Computed values

compound; space group; theory; average volume per atom [Å^3/atom]
Zr2ZnIn3; Cmmm; DFT-r2SCAN; 20.8
Zr2BeB3; P-6m2; DFT-r2SCAN; 10.9